First-principles data

monoclinic LiAc$_2$AgO$_4$ (No. 4), (110) facet by r2SCAN => surface energy 0.77 J/m²
clathrate-I Ge, (210) facet by r2SCAN (remark: may be polar) => surface energy 0.95 J/m² [observed: Ge (Fd-3m): surface energy = 1.06 J/m² ({111} implied)]
tetragonal MnNi$_2$CdSb$_2$ (No. 122), (211) facet by r2SCAN => surface energy 1.14 J/m²
Hg8Cd7PdO16 (P21/c), (021) surface by r2SCAN => surface energy 0.51 J/m²